Simulation summary

We ran ωB97M-V//r²SCAN+rVV10 on the reaction AlI2* + F* → Al vacancy + AlFI2(g) at a top Al atom (originally bonded to 5 F) on glassy AlF<sub>3</sub> (simulation cell with a 1.39 nm² cross-section parallel to the surface) (remark: not checked against measurements; one site of one small amorphous model) and found that its desorption energy of the etch product is 3.76 eV.

We ran ωB97M-V//r²SCAN+rVV10 on the reaction Zn(CO)* + 2 F* → Zn vacancy + ZnF2(CO)(g) at a top Zn atom (originally bonded to 4 F and 1 O) on (10-10) surface of fluorinated wurtzite-type ZnO, 11.9 F atoms/nm² (simulation cell with a 1.34 nm² cross-section parallel to the surface) (remark: not checked against measurements; the surface is metastable, as it has a lower form) and found that its desorption energy of the etch product is 2.71 eV.

When the reaction Hf(NH3)* + 4 F* → Hf vacancy + HfF4(NH3)(g) at a top Hf atom (originally bonded to 5 F and 1 O) on amorphous HfO<sub>2</sub> with 6.7 F/nm² (simulation cell with a 1.19 nm² cross-section parallel to the surface) is calculated with RPBE//r²SCAN+rVV10 (remark: not checked against measurements; a state may be metastable; one patch of a glass that a learned potential made; the surface is metastable, as it has a lower form), the desorption energy of the etch product is 1.15 eV.

When the reaction Hf(NH3)2* + 4 F* → Hf vacancy + HfF4(NH3)2(g) at a top Hf atom (originally bonded to 6 F) on glassy HfF<sub>4</sub> (simulation cell with a 1.39 nm² cross-section parallel to the surface) is calculated with HSE06-D3(BJ)//r²SCAN+rVV10 (remark: not checked against measurements; one site of one small amorphous model), the desorption energy of the etch product is 3.56 eV.

When the reaction Mo(CO)5* → Mo(CO)5(g) at the added Mo atom (originally bonded to 4 Mo) on Mo(110) with an adatom (simulation cell with a 1.75 nm² cross-section parallel to the surface) is calculated with rev-vdW-DF2//r²SCAN+rVV10 (remark: not checked against measurements; a ligand lies nearer to the terrace than to the adatom; a state may be metastable), the desorption energy of the etch product is 6.54 eV.

We ran r²SCAN+rVV10 on the reaction Zr(CH3)* + 3 F* → ZrF3(CH3)(g) at the added Zr atom (originally bonded to 6 F) on β-ZrF<sub>4</sub>(100) carrying one extra ZrF<sub>4</sub> formula unit (simulation cell with a 1.54 nm² cross-section parallel to the surface) (remark: not checked against measurements) and found that its desorption energy of the etch product is 2.01 eV.

When the reaction Al(Me2amd)3* + 3 H* (on O) → Al vacancy holding 3 H + Al(Me2amd)3(g) (Me2amd = N,N'-dimethylacetamidinate) at a top Al atom (originally bonded to 3 O) on clean α-Al<sub>2</sub>O<sub>3</sub>(0001) (simulation cell with a 1.37 nm² cross-section parallel to the surface) is calculated with HSE06-D3(BJ)//r²SCAN+rVV10 (remark: not checked against measurements; a state may be metastable), the desorption energy of the etch product is 4.53 eV.

We ran ωB97M-V//r²SCAN+rVV10 on the reaction Ti(hfac)2* + 2 F* → Ti vacancy + TiF2(hfac)2(g) at a top Ti atom (originally bonded to 4 O and 2 F) on fluorinated anatase TiO2(101), with 10.3 F per nm² (1.16 nm² cell) (remark: not checked against measurements; a state may be metastable; crowded by its periodic images) and found that its desorption energy of the etch product is 2.37 eV.

We ran HSE06-D3(BJ)//r²SCAN+rVV10 on the reaction Hf(OCH3)4* → Hf vacancy + Hf(OCH3)4(g) at a top Hf atom (originally bonded to 6 F) on HfF<sub>4</sub>(100) surface (simulation cell with a 1.52 nm² cross-section parallel to the surface) (remark: not checked against measurements; a state may be metastable) and found that its desorption energy of the etch product is 3.82 eV.

We ran RPBE//r²SCAN+rVV10 on the reaction CoI* + Cl* → Co vacancy + CoClI(g) at a top Co atom (originally bonded to 5 Cl) on CoCl<sub>2</sub>(10-14) surface (simulation cell with a 1.49 nm² cross-section parallel to the surface) (remark: not checked against measurements) and found that its desorption energy of the etch product is 0.75 eV.

We ran rev-vdW-DF2//r²SCAN+rVV10 on the reaction LaBr* + 2 F* → La vacancy + LaF2Br(g) at a top La atom (originally bonded to 9 F) on LaF<sub>3</sub>(0001) surface (simulation cell with a 1.33 nm² cross-section parallel to the surface) (remark: not checked against measurements) and found that its desorption energy of the etch product is 5.48 eV.

We ran rev-vdW-DF2//r²SCAN+rVV10 on the reaction Ni(NMe2)* + Cl* → Ni vacancy + NiCl(NMe2)(g) at a top Ni atom (originally bonded to 5 Cl) on NiCl<sub>2</sub>(10-14) surface (simulation cell with a 1.44 nm² cross-section parallel to the surface) (remark: not checked against measurements; its electronic state is in doubt) and found that its desorption energy of the etch product is 2.77 eV.

When the reaction In(hfac)2* + F* → In vacancy + InF(hfac)2(g) at a top In atom (originally bonded to 3 O and 3 F) on bixbyite-structure In<sub>2</sub>O<sub>3</sub>(111) fluorinated to 3.4 F per nm² (simulation cell with a 1.78 nm² cross-section parallel to the surface) is calculated with rev-vdW-DF2//r²SCAN+rVV10 (remark: not checked against measurements; a state may be metastable), the desorption energy of the etch product is 3.68 eV.

We ran HSE06-D3(BJ)//r²SCAN+rVV10 on the reaction GaCl3(PMe3)* + 3 H* (on O) → Ga vacancy holding 3 H + GaCl3(PMe3)(g) at a top Ga atom (originally bonded to 3 O) on bare beta-Ga<sub>2</sub>O<sub>3</sub>(010) (simulation cell with a 1.37 nm² cross-section parallel to the surface) (remark: not checked against measurements; a state may be metastable; the surface is metastable, as it has a lower form) and found that its desorption energy of the etch product is 3.24 eV.

When the reaction In(hfac)2* + F* → In vacancy + InF(hfac)2(g) at a top In atom (originally bonded to 6 F) on InF<sub>3</sub>(01-12) surface (simulation cell with a 1.17 nm² cross-section parallel to the surface) is calculated with rev-vdW-DF2//r²SCAN+rVV10 (remark: not checked against measurements; a state may be metastable; crowded by its periodic images), the desorption energy of the etch product is 2.92 eV.

When the reaction Sc(acac)2* + F* → Sc vacancy + ScF(acac)2(g) at a top Sc atom (originally bonded to 6 F) on sixfold-coordinated site on ScF<sub>3</sub>(100) (simulation cell with a 1.62 nm² cross-section parallel to the surface) is calculated with ωB97M-V//r²SCAN+rVV10 (remark: not checked against measurements; a state may be metastable; crowded by its periodic images; includes a rearrangement of the surface; the vacancy's form may be peculiar to r2SCAN+rVV10), the desorption energy of the etch product is 4.27 eV.